According to r²SCAN, the (11-22) surface of SrRuTaO6 (space group P312) (ending in O over SrRuTaO4) has an E<sub>SS</sub> − E<sub>V</sub> (filled surface states) of 1.09 eV and a scalar surface stress ½ Tr f (positive if tensile) of 1.1 N/m.
At the r²SCAN level, the (100) face of erbium orthovanadate (space group I4<sub>1</sub>/amd) (O-terminated, with ErVO<sub>2</sub> beneath) (remark: 4f levels left out) shows an E<sub>SS</sub> − E<sub>V</sub> (filled surface states) of 0.39 eV and a scalar surface stress ½ Tr f (positive if tensile) of 1.6 N/m.